Calculated properties

We ran r2SCAN+rVV10 on orthorhombic Na2CuGaP2 [Pmmn] and found that its calculated electronic band gap is 0.37 eV.

When L12 lanthanum tristannide is calculated with r2SCAN, quasi-harmonic to first order, the average linear CTE at 300 K (r2SCAN) is 20.1 ppm/°C, the average Grüneisen parameter at 300 K (r2SCAN) is 2.35 and the thermal pressure coefficient αK_T at 300 K calculated with r²SCAN is 3.52 MPa/K. Measurements on it find a linear thermal expansion coefficient of 18.8 10⁻⁶/K (293 K).

When pyrite-type osmium disulfide is calculated with DFT-HSE06, the calculated electronic band gap is 1.08 eV. In experiments on it, the optical gap is 2.0 eV (pyrite, polycrystal).

When SrZrN2 [P4/nmm] is calculated with r2SCAN+rVV10, the cell volume per atom is 16.9 Å3/atom.

We ran DFT-HSE06 on orthorhombic Sc(CO3)F [Pmma] and found that its ΔEf is -2.72 eV atom⁻¹.

We ran DFT-r2SCAN on tetragonal ThPd2Ge2 [P4/nmm] and found that its mass per unit volume is 10.34 g/cm3, its energy relative to competing phases is 8 meV atom⁻¹, its E_coh is 5.21 eV atom⁻¹ and its total density of states (TDOS) at EF is 0.37 per eV per atom.

When trigonal NaPbLaCl6 [P3] is calculated with r2SCAN, of the electrons alone, at long wavelengths, the birefringence is 0.055 and the n is 1.972.

When Sc2Sn7 [Immm] is calculated with DFT-r2SCAN, the solar absorptance of a flat surface is 25 %, the quasi-static Q_LSPR (−ε1/ε2) at 633 nm is 0.70, the reflectivity at 633 nm is 72 %, the T_vis (daylight, 10 nm thick film) is 18 %, the reflectance difference between polarizations at 633 nm is 3 points and the middle principal plasma frequency normalised by the highest is 0.94.

When orthorhombic MgB2C2 [Pbcn] is calculated with DFT-r2SCAN, the magnetic moment is 0.00 μB/atom.

We ran r2SCAN+rVV10 on tetragonal Ba2YCu3O6 and found that its ΔEf is -2.19 eV atom⁻¹.

We ran an optimally tuned hybrid with spin-orbit coupling on triclinic GaB2F7 [P1] and found that its calculated electronic band gap is 9.38 eV.

When TlSe-type InGaTe2 [I4/mcm] is calculated with r2SCAN+rVV10, the width of the hyperbolic energy window is 0.00 eV, the chroma in the L*a*b* color space is 5, the L* colour parameter is 74, the a* is 0.00, the CIELAB yellow-blue coordinate b* is -5 and the solar absorptance of a flat surface is 57 %.

We ran GW (G0W0@r2SCAN) on Li3NbO4 [Cmcm] (start: r²SCAN) and found that its calculated electronic band gap is 5.06 eV.

When Tl2HgS2 [P21/c] (no spin) is calculated with r2SCAN+rVV10, the cell volume per atom is 27.6 Å3/atom.

When cubic TlTaO3 [Pm-3m] is calculated with DFT-r2SCAN, the magnetic moment is 0.00 μB/atom.

We ran DFT-r2SCAN on monoclinic Na3ScF6 (sodium hexafluoroscandate) [P21/c] (remark: without LO-TO splitting) and found that its ω_max(Γ) is 517 cm^-1.

When hexagonal AuBi [P63/mmc] is calculated with DFT-r2SCAN, the calculated electronic band gap is 0.00 eV.

We ran phonons alone in PBEsol, at 300 K, with spin-orbit coupling on half-Heusler MgCuBi [F-43m] and found that its phonon contribution to the electrical resistivity at 300 K, including spin-orbit effects is 17.46 μΩ·cm and its electron mean free path at 300 K including spin-orbit coupling is 19.6 nm.

We ran Boltzmann equation in PET-OMAD (on a structure that the potential relaxed and DFT didn't) on chalcopyrite copper gallium telluride (temperature: 300) and found that its phonon mean free path at 50% cumulative lattice thermal conductivity at 300 K (BTE, machine-learning potential) is 182.7 nm.

We ran DFT-r2SCAN on tetragonal CsClF [I4/mmm] and found that its mass per unit volume is 3.61 g/cm3, its energy relative to competing phases is -20 meV atom⁻¹ and its E_coh is 2.96 eV atom⁻¹.

We ran r2SCAN+rVV10 on triclinic Ba3Pb5S8 [P1] and found that its heavier-carrier mean m* is 0.43 m_0.

When monoclinic AlSn2TaO8 [P2] is calculated with DFT-r2SCAN, the average electron effective mass is 0.45 m_0.

When Be7NbO9F [P2] is calculated with DFT-r2SCAN, the cell volume per atom is 8.1 Å3/atom.

When hexagonal NH4Ga(HPO3)2 [P63] is calculated with DFT-HSE06, the calculated electronic band gap is 6.59 eV.

When PbZrS2 [P63/mmc] is calculated with DFT-PBEsol, the mass per unit volume is 6.30 g/cm3 and the total density of states (TDOS) at EF is 0.47 per eV per atom.

We ran DFT-PBEsol on cubic BaSn3Sb4 [Pm-3m] and found that its cell volume per atom is 31.6 Å3/atom.

We ran DFT-r2SCAN on Sb3AsO6 [P-1] (window: 120 400) and found that its wavenumber of the most intense Raman band in the 120–400 cm⁻¹ region is 370 cm^-1, its Raman efficiency of the most intense line between 120 and 400 cm⁻¹ is 597.0 10⁻⁹ per cm and steradian, its total Raman efficiency S_tot in the 120–400 cm⁻¹ window without LO lines is 997.0 10⁻⁹ per cm and steradian, its peak area of the strongest Raman mode in the 120–400 cm⁻¹ region normalized to the area of the entire spectrum is 30 % and its highest Γ-point phonon frequency without LO–TO splitting is 816 cm^-1.

When Na2SeO4 [Fddd] is calculated with DFT-r2SCAN, the magnetic moment is 0.00 μB/atom.

When LiMgPtSb [F-43m] is calculated with DFT-r2SCAN, the cell volume per atom is 17.4 Å3/atom.

When monoclinic Tl2Cd2TeO6 [C2/m] is calculated with r2SCAN+rVV10, the cell volume per atom is 16.3 Å3/atom.

We ran r2SCAN+rVV10 on triclinic Sr3Ru(CN)4 [P1] and found that its mass per unit volume is 3.79 g/cm3, its energy relative to competing phases is 110 meV atom⁻¹ and its E_coh is 5.83 eV atom⁻¹.

When trigonal Cs2TlIrBr6 [P-3m1] is calculated with DFT-r2SCAN, the cell volume per atom is 40.7 Å3/atom.